Simulation summary

Crystal	Functional	Smallest cross-interface atomic separation [Å]	Interfacial dipole [eV]
TiSi2(111) (Fddd)/SnO(001) (P4/nmm) junction	r2SCAN+rVV10	2.88	0.61